compound, space group, system, theory, result
tetragonal NdW2O7, #139, -, r2SCAN, formation energy per atom -2.63 eV/atom
Rb2SiP2, Ibam, (130) surface, r2SCAN, surface energy per unit area 0.22 J/m^2
orthorhombic YRuSn2, #55, nonmagnetic calculation, r2SCAN, formation energy per atom -0.55 eV/atom
Sn3S5, Cmcm, -, r²SCAN+rVV10, theoretical density 4.72 g/cc; decomposition energy ΔEd (compound minus competing phases) 70 meV per atom; cohesive energy 3.67 eV/atom
rhombohedral FeInO3, #160, -, r²SCAN+U, theoretical density 6.14 g/cc; decomposition energy ΔEd (compound minus competing phases) 24 meV per atom
BaAlO2(O2), P-3m1, -, r2SCAN, volume 11.9 Å^3/atom
tetragonal W7Ge, #123, -, r2SCAN, computed band-gap energy 0.00 eV
monoclinic B17C5, #5, -, r2SCAN, shear modulus 231 GPa; modulus of elasticity 531 GPa
FeBe2B2, Pnnm, -, r2SCAN, K0 177 GPa
akimotoite (magnesium metasilicate), #148, -, a fit to the RPA's screening (on r²SCAN's bands), screening wavenumber 1.53 Å⁻¹
monoclinic GaHf3N5, #12, -, r2SCAN, theoretical density 9.87 g/cc; decomposition energy ΔEd (compound minus competing phases) 30 meV per atom; cohesive energy 6.67 eV/atom
monoclinic AlB3C3, #12, -, r2SCAN, formation energy per atom -0.07 eV/atom
TiW7, P4/mmm, -, r2SCAN, formation energy per atom -0.07 eV/atom
diamond cubic Si, Fd-3m, -, HSE06, formation energy per atom 0.00 eV/atom
monoclinic Sb2SiTe5, #15, -, r²SCAN+rVV10, net magnetization 0.00 μ_B/atom
monoclinic ZnAl2B2ON4, #4, -, r2SCAN, volume 9.7 Å^3/atom